Computed values

| crystal | system | theory | remark | absolute IR intensity A per cell (E-field perpendicular to the surface) [km/mol] |
|---|---|---|---|---|
| (101)-oriented alpha-cristobalite SiO₂ with 4.9 Q3 Si-OH surface sites per nm² | band of the Si-O stretch of OH bonded to Si (mixed with the bend of OH bonded to Si; motion of the slab's own bonds; 3 modes per cell) at the reacting site before the step O-H* + Mo(NtBu)2(NMe2)2 → O-Mo(NtBu)2(NMe2)* + HNMe2, 1.6 nm² cell | DFT-PBEsol | not checked against measurements | 200 |
| clean Si(111)-2×2 with adatoms | band of the umbrella of SiH3 bonded to Si (one mode per cell) at the reacting site after the step Si2H6(g) → Si2H5* + H* (at an adatom and the nearest rest atom (bare Si and bare Si)), 1.5 nm² cell | DFT-PBEsol | not checked against measurements; the product may have lower forms | 15 |
| (0001) face of beta-Si₃N₄ carrying 6.0 NH₂ sites and 6.0 NH sites per nm² | band of the antisymmetric N-H stretch of weakly hydrogen-bonded NH2 bonded to Si (3 modes per cell) at the reacting site after the step N-H* + SiMe3(NMe2) → N-SiMe2(NMe2)* + CH4, 1.5 nm² cell | rev-vdW-DF2 | not checked against measurements; the product may have lower forms | 14 |